GaN(10-10) surface passivated with one fluorine atom on every top-layer gallium and one hydrogen atom on every top-layer nitrogen, etch step *GaF + *N + HF(g) + HF(g) → *GaF-F + *N-H + HF(g) (HF splitting its H-F bond over GaF and N, with a second HF as the proton's relay), 0.99 nm² supercell
functional: RPBE//r2SCAN+rVV10
remark: not checked against measurements; a higher saddle may lie on the way; a lower path may exist; the molecule first splits at other atoms; the saddle covers only a later part of the step; the saddle covers only part of the step
reverse barrier from the adsorbed products: 1.16 eV

ordered Ga0.5Al0.5Sb (P-4m2), nickel dopant on a gallium site, ordered phase of the alloy
functional: r2SCAN+rVV10 with HSE06 band edges
remark: this method missed its lab check on levels
zero-phonon line for electron capture in charge state 0: 0.68 eV
structural relaxation energy after a defect of charge 0 captures an electron: 0.14 eV
average phonon energy for electron capture in charge state 0: 18 meV
lower-bound estimate of the Huang–Rhys parameter S for electron trapping in charge state 0: 7.5
classical barrier for nonradiative electron capture in the 0 charge state: 0.55 eV
300 K emission peak width (FWHM) for capture of a CBM electron by the 0 charge state: 0.20 eV

gaseous TiH(iPr)3, name: hydridotriisopropyltitanium
functional: ωB97X-D3(BJ)
Ti(center)–H(ligand) distance: 1.738 angstrom
minimum Ti–C distance between central atom and ligand: 2.047 angstrom
maximum Ti–C distance (central atom to ligand): 2.057 angstrom
θ_min(C–Ti–C): 107 degrees
largest C–Ti–C bond angle: 111 degrees
C-Ti-H bond angle (min.): 108 degrees

Ru–ring bond cleavage in Ru(cyclo[CCHCHCHCH])(C2H5)(CO)2* on Ru(10-11) to give adsorbed Ru(C2H5)(CO)2 and adsorbed cyclo[CCHCHCHCH]
functional: r2SCAN+rVV10//rev-vdW-DF2
remark: this method puts whole depositions too far uphill; a ligand is bound by another atom than usual; an adsorbate's ring lies on the surface, and has nearly left its metal
reaction energy E_rxn, non-interacting separate adsorbates: -0.05 eV

diamond (carbon), substitutional aluminum adjacent to interstitial carbon, lowest-energy configuration for each charge state
functional: r²SCAN
relaxation volume for q = -2, EF at the VBM: 21.0 Å³
trace of the relaxation volume tensor for q = -2, EF at the CBM: 19.3 Å³
(dE_f/dε_∥)_min over orientations, (001) biaxial strain, tension positive, q = -2, EF = E_VBM: -1276 meV/%
max. slope of formation energy vs. (001) biaxial tensile strain across orientational variants of the defect, q = -2, EF = VBM: -609 meV/%
lowest slope of formation energy vs. tensile strain among defect orientations, uniaxial stress along [110], charge -2, Fermi level at the valence band maximum: -703 meV/%
strain coefficient of the formation energy (tension positive) for uniaxial loading along [110] with free lateral relaxation, most positive over orientations, charge -2, Fermi level at EV: -247 meV/%

reaction AlCl3* → AlCl2* + Cl* on Al-terminated θ-CuAl2(001) precovered with 2.2 acac per nm², 1.83 nm² cell, acac: acetylacetonate
functional: rev-vdW-DF2
remark: this method missed its lab check on clean surfaces' barriers; the surface itself rearranges; the layer rearranges into a lower form than its reference; the saddle has no imaginary mode on a rigid slab; counts from the reactant's rearranged layer; the top may be too high, as its layer is in a higher form than the reactant's
activation energy from the adsorbed reactant: 0.43 eV

Si(100)-(2×1), with one OH and one H on each dimer, and every OH on the same side of the row, reaction O-H* + Si2Cl6 → O-Si(SiCl3)Cl2* + HCl (first ligand exchange; SiCl3 = trichlorosilyl), 1.18 nm² cell
functional: HSE06-D3(BJ)//r2SCAN+rVV10
remark: its k-points omit Γ, so the gap may be too wide
theoretical energy gap of the unreacted thin slab including surface states: 1.99 eV
highest occupied orbital energy E_HOMO of the unreacted slab (vacuum level at zero): -5.25 eV
slab LUMO energy relative to vacuum before the reaction step: -3.26 eV
theoretical thin-slab band gap including surface states at the transition state: 1.99 eV
theoretical band gap of the thin slab after the reaction step (surface states included, any gas-phase product removed): 1.99 eV
energy of the slab's highest occupied state with respect to vacuum after reaction and desorption of any gaseous byproduct: -5.48 eV

InGaZnO4 (amorphous), O atom (bonded to 4 Zn; 2.85 Å from the defect) at an O vacancy with one H 2.2 Å away (charge -1; as H on metal; the missing O was bonded to 1 Ga and 2 Zn; the metals nearest to the vacant site are Zn at 1.6 Å, Ga at 1.7 Å, Zn at 1.7 Å, Zn at 2.7 Å and Zn at 3.3 Å)
functional: r²SCAN
remark: not checked against measurements; a learned potential made the glass; it may ionize in a larger cell; metals trap two of the electrons, and in HSE06 such forms are almost never as stable as charge +1; without the cell's charged background, about 0.2 eV higher per unit of positive charge; with the core hole its sign may differ
ΔEB(O 1s, initial state) with respect to the pristine-film O average: -0.57 eV
change in the atom's initial-state O 1s binding energy on introducing the defect: -0.33 eV

RhCl(PF3)2/Rh(100) adsorption system
functional: r2SCAN+rVV10//rev-vdW-DF2
remark: the same calculation in rev-vdW-DF2 missed its lab check; a bond is so stretched that an adsorbate may be little more than its pieces; some starts fell apart, so it may be short-lived
surface binding energy of the adsorbate, Eb (negative if bound): -4.56 eV
formation energy (reference states: Rh(s), HCl(g), HF(g), PH3(g), H2(g)): -7.71 eV

aqueous conversion of [Y(NH2O)(H2O)6]²⁺ (distorted dodecahedral, singlet, ligand bound by 1 O on N and 1 amine N) to [Y(NH2OH)(OH)(H2O)5]²⁺ (capped octahedral, singlet, ligand bound by 1 O on N, protonated at amine N), balanced by liquid water; ligand, in any protonation state: hydroxylamine
functional: r2SCAN-D4/SMD//B3LYP-D4 with no outer waters
remark: not checked against measurements
change in standard Gibbs free energy at 25 °C: 3.8 kJ/mol

otherwise clean (110)-oriented GaAs surface, reaction Cl* + H* → HCl(g) (recombinative desorption) at two bonded surface atoms (Ga-Cl and As-H), surface cell area 1.35 nm²
functional: rev-vdW-DF2//r2SCAN+rVV10
remark: r2SCAN+rVV10 missed its lab check on barriers
E_act: 1.27 eV
reverse barrier from the adsorbed products: 0.40 eV

TiTaN2 (I41/amd), niobium dopant on a tantalum site, ordered phase of the alloy
functional: optB86b-vdW on r2SCAN geometries
remark: not checked against measurements
solution energy of Nb relative to bulk Nb and bulk Ta: 0.02 eV

fluorinated rutile SnO2(110) surface with F coverage of 9.3 nm⁻², reaction Sn* + 4 F* + 2 Ga(NMe2)3(g) → Sn vacancy + SnF2(NMe2)2(g) + 2 GaF(NMe2)2(g) at a top Sn atom (originally bonded to 5 O and 1 F), surface unit cell of 1.29 nm²
functional: HSE06-D3(BJ)//r2SCAN+rVV10
remark: r2SCAN+rVV10 missed its lab check on which materials etch; sensitive to the slab's thickness
overall reaction energy per removed atom: 5.04 eV

ordered Hf0.5Zr0.5O2 (Pc), aluminum dopant on a zirconium site, net spin moment: 1 μB for charge 0, 0 μB for charge -1
functional: r2SCAN + one-dimensional multiphonon theory with HSE06 coupling
remark: the same atoms are lower as another defect; the host also self-traps holes; from an extrapolated curve; such values missed their lab check badly, and real capture can be far faster
σp (direct multiphonon, 300 K, q = -1): 3.3e-15 cm²

amorphous HfO2 on amorphous In3GaZn2O8, O atom (bonded to 2 In at 2.15 to 2.17 Å and 2 Hf at 2.22 to 2.33 Å; 4.5 Å from the defect's centre; 0.8 Å into the amorphous In3GaZn2O8 from the interface) at an O vacancy (charge +2; 0.1 Å into the amorphous HfO2 from the interface) in a stack
functional: HSE06 ΔSCF
remark: atoms' shifts narrowly missed their lab check; one small model of the interface; includes a wider rearrangement of the stack; atoms move off their sites
defect-induced shift in the O 1s binding energy of the same atom: 0.25 eV

reactant complex (RC) for IrCl(CO)3 + HN(CH3)2 → Ir(N(CH3)2)(CO)3 + HCl (protolysis, gas phase), spin-zero state
functional: PW6B95-D3(BJ)//ωB97X-D3(BJ)
remark: not checked against measurements
enthalpy minus the summed enthalpies of the isolated reactants, all at 298 K: -26.7 kJ/mol